Computed values

1. SnBaS3 (Pnma, orthorhombic), (011) surface plane, S termination above Sn, from the bulk band edges: r²SCAN+rVV10 ionization potential 5.79 eV